DFT results

Task: estimate the GGA-PBEsol result for a hydrogen atom occupying an oxygen lattice site in RuO2 (space group P42/mnm) (1 of 16 replaced).
Answer: substitutional energy 2.53 eV

Q: What does HSE03 give for Co substituting for Pb in pyrite-type PbO2 (space group Pa-3) (1 in 8)?
A: The theoretical maximum bandgap in the neighbourhood of the Fermi energy is 0.279 eV and the theoretical E_LUMO − E_HOMO is 0.279 eV.
Experimentally, undoped PbO2 (β, P42/mnm) has an optical gap of 1.7 eV.

Q: What does r²SCAN give for the (110) surface of Mg3AgCu2 (space group P4/mmm) (4.4 Å film)?
A: The theoretical electronic band gap is 0.00 eV.

Task: estimate the SevenNet-0 (machine-learned potential) result for Pb4Sb2O (space group I4mm) (remark: doubtful: it relaxed to a cell whose proportions differ from the given one's by over 8%).
Answer: E_form -0.21 eV atom⁻¹

Task: estimate the r²SCAN+SOC result for the (110) surface plane of MnTa (space group Pm-3m) (6.4 Å thick film).
Answer: DOS within ~0.2 eV of EF 0.777 states/eV per atom, maximum spin magnetic moment on a single atom 2.735 Bohr magnetons and maximum absolute m_orb over all atomic sites 0.075 Bohr magnetons

Task: estimate the optB88-vdW result for majindeite (Mo3Mg2O8) (remark: doubtful: this method may have relaxed the cell to another structure than the given one).
Answer: theoretical maximum bandgap in the neighbourhood of the Fermi energy 0.853 eV and theoretical E_LUMO − E_HOMO 0.853 eV

Task: estimate the r²SCAN result for the (10-11) surface plane of Mo6V (space group R-3m) (7.5 Å thick film).
Answer: surface energy γ 3.39 J/m^2

Q: What does rVV10 give for TaHf2Se6 (space group C2/m) (remark: without LO-TO splitting)?
A: The highest optical phonon frequency at Γ is 222 cm⁻¹.

Task: estimate the r²SCAN result for NiCsAs (space group P-1).
Answer: length of lattice vector a 4.100 Å, cell parameter along the b axis 6.746 Å, unit-cell parameter c 7.173 Å, crystal density 4.865 g/cm^3, nearest-neighbor distance averaged over all atoms 2.683 Å and average distance between Ni and its 5 nearest neighbours 2.362 Å

Q: What does GGA-PBEsol give for the (110) surface plane of Fe3Mn (space group P4/mmm) (7.8 Å thick film)?
A: The nearest-neighbor distance averaged over all atoms is 2.384 Å, the film thickness t from the outermost nuclear positions is 5.825 Å and the shortest interatomic distance d_min is 2.377 Å.

Q: What does CHGNet 0.3.0 (machine-learned potential) give for the (100) surface of LaFe2AlO6 (space group Imm2) (8.4 Å film)?
A: The surface energy γ is 0.80 J/m^2.

Q: What does r²SCAN give for an antimony atom occupying a bismuth lattice site (next to 6 Cu) in Bi2Sn4Cu5Au (space group P3m1) (1 of 6 replaced)?
A: The DOS within ~0.4 eV of EF is 0.383 states/eV per atom.

Task: estimate the r²SCAN result for the (010) surface plane of Ga2Pt4Ca3 (space group C2/m) (4.2 Å thick film).
Answer: nearest-neighbor distance averaged over all atoms 2.604 Å, film thickness t from the outermost nuclear positions 2.675 Å and shortest interatomic distance d_min 2.423 Å

Q: What does DFT-LDA give for the (010) surface plane of Al3Ga2AsSb4 (space group Cm) (4.3 Å thick film)?
A: The electron affinity (EA) is 3.87 eV.

Task: estimate the PBEsol+DMFT result for NiCo4Si5 (space group P4/m).
Answer: largest long-lived d-shell local moment in the paramagnetic state 0.151 Bohr magnetons and maximum instantaneous local moment of a d shell 1.304 Bohr magnetons

Q: What does r²SCAN+rVV10 give for a neutral Cs vacancy (10-fold site) in Cs3MnCl5 (space group I4/mcm) (36-atom cell)?
A: The theoretical maximum bandgap in the neighbourhood of the Fermi energy is 3.131 eV and the theoretical E_LUMO − E_HOMO is 0.000 eV.